First-principles data

tetragonal K₂SrNb₂O₇ (I4/mmm) by PBEsol → theoretical density 4.505 g/cm³, avg. NN distance rNN 2.139 Å, cell length a 3.977 Å, lattice parameter c 21.61 Å, ⟨dNN⟩ (Nb site, 6-fold coordination) 1.988 Å
hexagonal MgS (P6₃mc) by HSE06 → theoretical density 2.069 g/cm³, avg. NN distance rNN 2.449 Å, cell length a 4.002 Å, lattice parameter c 52.19 Å, ⟨dNN⟩ (Mg site, 4-fold coordination) 2.449 Å; vs lab value: MgS (cubic, Fm-3m): density = 2.68 g/cm³ (298 K)
orthorhombic RuNi₅ (Cmmm) by PBEsol → theoretical density 10.04 g/cm³, avg. NN distance rNN 2.479 Å, cell length a 3.524 Å, length of lattice vector b 10.55 Å, lattice parameter c 3.509 Å, ⟨dNN⟩ (Ru site, 12-fold coordination) 2.487 Å
monoclinic Hf₄Pt₃Au (Pm) by r²SCAN → theoretical density 16.37 g/cm³, avg. NN distance rNN 2.752 Å, cell length a 5.462 Å, length of lattice vector b 4.298 Å, lattice parameter c 6.808 Å, conventional unit cell angle β 108.3 degrees
Ti4Rh4Bi3As (P-43m) by HSE06 → theoretical density 9.527 g/cm³, avg. NN distance rNN 2.610 Å, cell length a 6.104 Å, ⟨dNN⟩ (Bi site, 4-fold coordination) 2.679 Å
tetragonal IrO₂ (P4₂/mnm) by r²SCAN → theoretical density 11.54 g/cm³, avg. NN distance rNN 1.967 Å, cell length a 4.507 Å, lattice parameter c 3.178 Å, ⟨dNN⟩ (Ir site, 6-fold coordination) 1.991 Å; vs lab value: density = 11.66 g/cm³ (tetragonal), a = 4.49, c = 3.14 Å (rutile)
rhombohedral LiLaO₂ (R3̄m) by PBEsol → theoretical density 5.268 g/cm³, avg. NN distance rNN 2.417 Å, cell length a 3.608 Å, lattice parameter c 14.91 Å, ⟨dNN⟩ (O site, 6-fold coordination) 2.426 Å
orthorhombic Pd₄Cu₃Ga (Cmmm), Cmmm chemical order, 33% hetero-pairs by PBEsol → theoretical density 10.78 g/cm³, avg. NN distance rNN 2.569 Å